Computed values

Task: estimate the r²SCAN result for Hf2CSb (space group R-3m) (on the lattice of Ti2CSb).
Answer: ⟨d$_{NN}$⟩ 2.372 Å and average Hf-site bond length (3 nearest neighbors) 2.206 Å

Q: What does r²SCAN give for HfZrO (space group P3m1, #156) (under +3.6% shear between [0001] and [1$\bar{1}$00])?
A: The ⟨d$_{NN}$⟩ is 2.290 Å, the shortest Zr–neighbor distance in the first coordination shell is 2.317 Å and the distance from zirconium to the furthest atom in its first coordination sphere is 2.371 Å.

Q: What does r²SCAN give for ordered Mg$_{0.5}$Zn$_{0.5}$O (space group P$\bar{6}$m2, #187) (+2.4% [1$\bar{1}$00] uniaxial strain, lateral dimensions fixed)?
A: The ⟨d$_{NN}$⟩ is 2.028 Å, the shortest Mg–neighbor distance in the first coordination shell is 2.027 Å and the distance from magnesium to the furthest atom in its first coordination sphere is 2.138 Å.

Task: estimate the r²SCAN result for Rh$_{3}$Sn (space group Pm$\bar{3}$m, #221) (constrained to the Ni$_{3}$Sn lattice).
Answer: ⟨d$_{NN}$⟩ 2.608 Å and average Rh-site bond length (12 nearest neighbors) 2.608 Å

Q: What does r²SCAN give for Cu3Au-type Pt$_{3}$In (+1.6% (111) biaxial strain, out-of-plane dimension fixed)?
A: The ⟨d$_{NN}$⟩ is 2.854 Å, the shortest In–neighbor distance in the first coordination shell is 2.854 Å and the distance from indium to the furthest atom in its first coordination sphere is 2.884 Å.

Q: What does r²SCAN give for AlBAs$_{2}$ (space group P$\bar{4}$m2, #115) (+1.6% [001] uniaxial strain, lateral dimensions fixed)?
A: The ⟨d$_{NN}$⟩ is 2.234 Å, the shortest B–neighbor distance in the first coordination shell is 2.173 Å and the distance from boron to the furthest atom in its first coordination sphere is 2.173 Å.

Q: What does r²SCAN give for Cd$_{4}$SSe$_{2}$Te (space group R3m, #160) (+2% (10$\bar{1}$0) biaxial strain, out-of-plane dimension fixed)?
A: The ⟨d$_{NN}$⟩ is 2.670 Å, the shortest Cd–neighbor distance in the first coordination shell is 2.571 Å and the distance from cadmium to the furthest atom in its first coordination sphere is 2.875 Å.

Q: What does r²SCAN give for ordered Mg$_{0.75}$Hg$_{0.25}$Se (space group Cmmm, #65) (constrained to the Mg$_{3}$HgS$_{4}$ lattice)?
A: The ⟨d$_{NN}$⟩ is 2.616 Å and the average Se-site bond length (6 nearest neighbors) is 2.651 Å.

Task: estimate the r²SCAN result for MgAgAs (space group P4/nmm, #129) (constrained to the MgAgSb lattice).
Answer: ⟨d$_{NN}$⟩ 2.786 Å and average As-site bond length (9 nearest neighbors) 2.979 Å

Q: What does GGA-PBEsol give for Sr$_{2}$Cd$_{3}$O$_{5}$ (space group Immm, #71) (constrained to the Sr$_{2}$Zn$_{3}$O$_{5}$ lattice)?
A: The ⟨d$_{NN}$⟩ is 2.128 Å and the average distance from the Cd site to the atoms in its nearest-neighbour shell is 2.107 Å.

Q: What does r²SCAN give for InGa$_{2}$AlP$_{4}$ (space group P$\bar{4}$2m, #111) (+1% (001) biaxial strain, out-of-plane dimension fixed)?
A: The ⟨d$_{NN}$⟩ is 2.410 Å, the shortest In–neighbor distance in the first coordination shell is 2.527 Å and the distance from indium to the furthest atom in its first coordination sphere is 2.527 Å.

Task: estimate the r²SCAN result for CaAuAs (space group P$\bar{6}$m2, #187) (+4.5% [1$\bar{1}$00] uniaxial strain, lateral dimensions fixed).
Answer: ⟨d$_{NN}$⟩ 2.795 Å, shortest Au–neighbor distance in the first coordination shell 2.566 Å and distance from gold to the furthest atom in its first coordination sphere 2.582 Å

Q: What does r²SCAN+D3(BJ) give for TiAuCl$_{6}$ (space group P$\bar{1}$, #2) (constrained to the ZrAuCl$_{6}$ lattice)?
A: The ⟨d$_{NN}$⟩ is 2.364 Å and the average Ti-site bond length (6 nearest neighbors) is 2.370 Å.

Q: What does GGA-PBEsol give for RbErTe2 (space group R-3m) (on the lattice of KErTe2)?
A: The ⟨d$_{NN}$⟩ is 3.154 Å and the average Rb-site bond length (6 nearest neighbors) is 3.504 Å.

Task: estimate the r²SCAN result for SrAu$_{2}$Al (space group R$\bar{3}$m, #166) (constrained to the SrPt$_{2}$Al lattice).
Answer: ⟨d$_{NN}$⟩ 2.746 Å and average Au-site bond length (6 nearest neighbors) 2.705 Å

Task: estimate the r²SCAN result for TiSiC$_{2}$ (space group P$\bar{4}$m2, #115) (+2.4% [100] uniaxial strain, lateral dimensions fixed).
Answer: ⟨d$_{NN}$⟩ 1.953 Å, shortest C–neighbor distance in the first coordination shell 1.916 Å and distance from carbon to the furthest atom in its first coordination sphere 2.049 Å

Q: What does r²SCAN give for anti-ThCr2Si2-type La$_{2}$BiO$_{2}$ (under +3.38% shear between [001] and [100])?
A: The ⟨d$_{NN}$⟩ is 2.627 Å, the shortest O–neighbor distance in the first coordination shell is 2.369 Å and the distance from oxygen to the furthest atom in its first coordination sphere is 2.376 Å.

Task: estimate the r²SCAN result for RbAgAsCl$_{6}$ (space group C2, #5) (constrained to the KAgAsCl$_{6}$ lattice).
Answer: ⟨d$_{NN}$⟩ 2.482 Å

Task: estimate the GGA-PBEsol result for Sr$_{4}$SnPbO$_{8}$ (space group C2/m, #12) (constrained to the Sr$_{4}$TiSnO$_{8}$ lattice).
Answer: ⟨d$_{NN}$⟩ 2.118 Å and average Pb-site bond length (6 nearest neighbors) 2.090 Å

Task: estimate the r²SCAN+D3(BJ) result for Nb$_{2}$TiSnS$_{8}$ (space group P$\bar{1}$, #2) (+3% [001] uniaxial strain, lateral dimensions fixed).
Answer: ⟨d$_{NN}$⟩ 2.471 Å, shortest S–neighbor distance in the first coordination shell 2.449 Å and distance from sulfur to the furthest atom in its first coordination sphere 2.597 Å

Q: What does r²SCAN give for SnPtS4 (space group Imma) (on the lattice of SnPtSe4)?
A: The ⟨d$_{NN}$⟩ is 2.468 Å and the average S-site bond length (3 nearest neighbors) is 2.541 Å.

Task: estimate the HSE06 result for pyrite-type zinc dioxide (+3% (001) biaxial strain, out-of-plane dimension fixed).
Answer: ⟨d$_{NN}$⟩ 1.677 Å, shortest O–neighbor distance in the first coordination shell 1.461 Å and distance from oxygen to the furthest atom in its first coordination sphere 1.461 Å

Q: What does r²SCAN give for TiAuIn (space group F$\bar{4}$3m, #216) (+3% (001) biaxial strain, out-of-plane dimension fixed)?
A: The ⟨d$_{NN}$⟩ is 2.780 Å, the shortest Ti–neighbor distance in the first coordination shell is 2.780 Å and the distance from titanium to the furthest atom in its first coordination sphere is 2.780 Å.

Q: What does r²SCAN give for zinc-blende GaSb (space group F-43m) (+2.4% biaxial strain in the (111) plane, other dimensions held)?
A: The ⟨d$_{NN}$⟩ is 2.678 Å, the shortest Ga–neighbor distance in the first coordination shell is 2.678 Å and the distance from gallium to the furthest atom in its first coordination sphere is 2.706 Å.

Q: What does r²SCAN give for Ni$_{3}$In$_{2}$Ge (space group P6/mmm, #191) (constrained to the Ni$_{3}$In$_{2}$Sn lattice)?
A: The ⟨d$_{NN}$⟩ is 2.609 Å and the average Ge-site bond length (6 nearest neighbors) is 2.585 Å.

Task: estimate the r²SCAN result for SrAgGaN (space group P4/nmm, #129) (constrained to the SrCuGaN lattice).
Answer: ⟨d$_{NN}$⟩ 2.156 Å and average Ag-site bond length (8 nearest neighbors) 2.639 Å

Q: What does GGA-PBEsol give for EuAg2Zn2 (space group I4/mmm) (on the lattice of CaAg2Zn2)?
A: The ⟨d$_{NN}$⟩ is 2.662 Å and the average Eu-site bond length (16 nearest neighbors) is 3.339 Å.

Task: estimate the r²SCAN result for Hg$_{2}$Zn$_{3}$Se$_{2}$Te$_{3}$ (space group R3m, #160) (constrained to the Cd$_{2}$Zn$_{3}$Se$_{2}$Te$_{3}$ lattice).
Answer: ⟨d$_{NN}$⟩ 2.588 Å and average Hg-site bond length (4 nearest neighbors) 2.745 Å

Q: What does r²SCAN give for NaScS2 (space group R3m) (on the lattice of NaAlS2)?
A: The ⟨d$_{NN}$⟩ is 2.573 Å and the average Sc-site bond length (6 nearest neighbors) is 2.524 Å.

Q: What does r²SCAN give for Ru$_{6}$ZnSi (space group P4/mmm, #123) (constrained to the Fe$_{6}$ZnSi lattice)?
A: The ⟨d$_{NN}$⟩ is 2.479 Å and the average distance from the Ru site to the atoms in its nearest-neighbour shell is 2.609 Å.

Task: estimate the GGA-PBEsol result for Zn2AsBr (space group P-4m2) (on the lattice of Zn2PBr).
Answer: ⟨d$_{NN}$⟩ 2.393 Å and average As-site bond length (4 nearest neighbors) 2.323 Å

Task: estimate the r²SCAN result for Rb$_{2}$TeO$_{2}$F$_{4}$ (space group I4/m, #87) (-2.4% [001] uniaxial strain, lateral dimensions fixed).
Answer: ⟨d$_{NN}$⟩ 2.132 Å, shortest O–neighbor distance in the first coordination shell 1.805 Å and distance from oxygen to the furthest atom in its first coordination sphere 1.805 Å